First-principles data

Within r²SCAN, a Ga atom (bonded to 5 O; 3.45 Å from the defect) at an O vacancy with one H 4.1 Å away (charge -1; as H on metal; the missing O was bonded to 2 Ga and 1 Zn; the metals nearest to the vacant site are In at 2.0 Å, In at 2.1 Å, In at 2.4 Å, Ga at 2.8 Å and Ga at 3.5 Å) in amorphous InGaZnO4 (remark: not checked against measurements; a learned potential made the glass; it may ionize in a larger cell; metals trap two of the electrons, and in HSE06 such forms are almost never as stable as charge +1; without the cell's charged background, about 0.2 eV higher per unit of positive charge; with the core hole its sign may differ) is found to have an initial-state Ga 1s core-level binding energy shift relative to the Ga average in the defect-free film of -0.07 eV and an initial-state contribution to the Ga 1s binding energy shift, referenced to the same atom with no defect present of -0.12 eV.
Within LAK ΔSCF on r2SCAN geometries, an added Y atom (bonded to 7 O at 2.16 to 2.69 Å; 2.9 Å into the orthorhombic Hf0.5Zr0.5O2 from the electrode's outer plane that the polarization points towards) at Y on Hf's site (2.9 Å into the orthorhombic Hf0.5Zr0.5O2 from the electrode's outer plane that the polarization points towards) in a stack of orthorhombic Hf0.5Zr0.5O2 thin film between (111)-oriented TiN electrodes, with 5.6 additional oxygen atoms per square nanometer (remark: atoms' shifts narrowly missed their lab check; one small model of the interface; the oxide has a head-to-head domain wall; a final state screened by an electron from the metal, up to 1 eV under the poorly screened one; the oxide's binding energies are probably too high) is found to have an EB^F(Y 3d, solid) − EB^V(Y 3d, YF3 gas) of -8.03 eV.
Within r2SCAN+rVV10, a ferroelectric o-phase (Pca21) HfO2 (111) layer between two grounded Ru (0001) contacts (6 cation planes thick, hcp Ru strained to fit the film, abrupt single-domain model, polarization counted from cubic fluorite, with 1 O added for each outermost cation at its top interface, polarized toward the top interface, planes counted from the interface that the polarization points away from) (remark: not checked against measurements) is found to have an out-of-plane polar cation–anion displacement in cation layer 1 of 0.18 angstrom, an out-of-plane polar cation–anion displacement in cation layer 2 of 0.21 angstrom, an out-of-plane polar cation–anion displacement in cation layer 3 of 0.20 angstrom, an out-of-plane polar cation–anion displacement in cation layer 4 of 0.20 angstrom, an out-of-plane polar cation–anion displacement in cation layer 5 of 0.19 angstrom and an out-of-plane polar cation–anion displacement in cation layer 6 of 0.20 angstrom.
A Ga atom (bonded to 4 O at 1.85 to 1.91 Å) in amorphous In-Ga oxide (In:Ga = 1:5) (defect-free, quenched sample 5) was studied in LAK on r2SCAN geometries (remark: such values missed their lab check; a learned potential made the glass), where its ⁷¹Ga quadrupolar coupling constant C_Q equals 19.6 MHz.